DFT results

[r²SCAN] CaCu3O4 (No. 223): maximum magnetic moment on an individual atom = 0.51 μ_B, saturation magnetization = 0.00 T, energy of the lowest non-ferromagnetic order relative to the ferromagnetic state = -46 meV per magnetic atom